Computed values

Sr2PdGa3 in P-6m2, neutral Pd interstitial, 24-atom cell, from the pure elements
functional: r²SCAN
formation enthalpy: 0.41 eV

Ag2AuGaF6 in C2/m
functional: HSE06
computed electronic band gap: 3.07 eV